Simulation summary

compound & space group & method & density of states within about 0.4 eV of the Fermi level [states/eV per atom] & spin polarisation near the Fermi level [%] & largest spin moment on one atom [μB] \\
\hline
Mn2GaSi & Cmmm & GGA-PBEsol & 0.672 & -47.18 & 1.966 \\